Calculations on Ga_{Hg} (site 1 of 2) in Hg₃ZrSe₂Cl₆ (space group P2₁/c) (8.33% Ga) with EV93 yield a net magnetic moment of the simulation cell (spin only) of 1.03 μ_B and a largest local magnetic moment (spin contribution) of 0.298 μ_B.